DFT results

* Y$_{3}$CuGe$_{2}$ [Pnma]: r²SCAN ⟨q$_{Bader}$⟩(Y) 1.58 e, ⟨q$_{Bader}$⟩(Cu) -1.02 e, ⟨q$_{Bader}$⟩(Ge) -1.86 e
* Ca2Cu3Zn4 [Fmmm]: r²SCAN ⟨q$_{Bader}$⟩(Ca) 1.33 e, ⟨q$_{Bader}$⟩(Cu) -0.43 e, ⟨q$_{Bader}$⟩(Zn) -0.34 e
* La$_{8}$Bi$_{3}$AsTe$_{4}$ [R$\bar{3}$m]: r2SCAN+rVV10 ⟨q$_{Bader}$⟩(La) 1.54 e, ⟨q$_{Bader}$⟩(Bi) -1.62 e, ⟨q$_{Bader}$⟩(As) -1.84 e, ⟨q$_{Bader}$⟩(Te) -1.41 e
* Rb2GdF6 [P-62m]: r²SCAN ⟨q$_{Bader}$⟩(Rb) 0.91 e, ⟨q$_{Bader}$⟩(Gd) 2.35 e, ⟨q$_{Bader}$⟩(F) -0.70 e
* Hg2(CN2)Cl2 [P21/c]: r²SCAN ⟨q$_{Bader}$⟩(Hg) 0.99 e, ⟨q$_{Bader}$⟩(C) 1.82 e, ⟨q$_{Bader}$⟩(N) -1.33 e, ⟨q$_{Bader}$⟩(Cl) -0.57 e
* ZnCoMnF$_{6}$ [P$\bar{3}$1c]: r2SCAN+U ⟨q$_{Bader}$⟩(Zn) 1.52 e, ⟨q$_{Bader}$⟩(Co) 1.54 e, ⟨q$_{Bader}$⟩(Mn) 1.68 e, ⟨q$_{Bader}$⟩(F) -0.79 e
* Ga$_{5}$P$_{3}$Se$_{2}$S [Pmm2]: r²SCAN ⟨q$_{Bader}$⟩(Ga) 1.00 e, ⟨q$_{Bader}$⟩(P) -0.90 e, ⟨q$_{Bader}$⟩(Se) -0.72 e, ⟨q$_{Bader}$⟩(S) -0.87 e
* RhPd5In2 [Pbam]: r²SCAN ⟨q$_{Bader}$⟩(Rh) -0.25 e, ⟨q$_{Bader}$⟩(Pd) -0.29 e, ⟨q$_{Bader}$⟩(In) 0.84 e
* Ta2MoSeS5 [Cm]: r2SCAN+rVV10 ⟨q$_{Bader}$⟩(Ta) 1.84 e, ⟨q$_{Bader}$⟩(Mo) 1.24 e, ⟨q$_{Bader}$⟩(Se) -0.65 e, ⟨q$_{Bader}$⟩(S) -0.86 e
* Y$_{3}$Zr$_{3}$Rh$_{9}$Si$_{2}$ [P$\bar{6}$2m]: r²SCAN ⟨q$_{Bader}$⟩(Y) 1.74 e, ⟨q$_{Bader}$⟩(Zr) 1.62 e, ⟨q$_{Bader}$⟩(Rh) -1.25 e, ⟨q$_{Bader}$⟩(Si) 0.56 e
* MgZr$_{6}$Zn$_{2}$ [C2/m]: r²SCAN ⟨q$_{Bader}$⟩(Mg) 1.47 e, ⟨q$_{Bader}$⟩(Zr) 0.25 e, ⟨q$_{Bader}$⟩(Zn) -1.50 e
* Zr$_{2}$TiPt$_{4}$Sb$_{4}$ [I$\bar{4}$2m]: r²SCAN ⟨q$_{Bader}$⟩(Zr) 1.75 e, ⟨q$_{Bader}$⟩(Ti) 1.58 e, ⟨q$_{Bader}$⟩(Pt) -1.41 e, ⟨q$_{Bader}$⟩(Sb) 0.14 e
* CsAg$_{3}$ZrTe$_{4}$ [P2$_{1}$/m]: r2SCAN+rVV10 ⟨q$_{Bader}$⟩(Cs) 0.82 e, ⟨q$_{Bader}$⟩(Ag) 0.08 e, ⟨q$_{Bader}$⟩(Zr) 1.68 e, ⟨q$_{Bader}$⟩(Te) -0.69 e
* Rh5Pd [P4/mmm]: r²SCAN ⟨q$_{Bader}$⟩(Rh) 0.01 e, ⟨q$_{Bader}$⟩(Pd) -0.07 e
* Au3In2Bi [Cmcm]: r²SCAN ⟨q$_{Bader}$⟩(Au) -0.65 e, ⟨q$_{Bader}$⟩(In) 0.74 e, ⟨q$_{Bader}$⟩(Bi) 0.48 e
* Rb$_{2}$MgU$_{2}$Te$_{6}$ [C2/m]: r2SCAN+rVV10 ⟨q$_{Bader}$⟩(Rb) 0.80 e, ⟨q$_{Bader}$⟩(Mg) 1.65 e, ⟨q$_{Bader}$⟩(U) 1.77 e, ⟨q$_{Bader}$⟩(Te) -1.13 e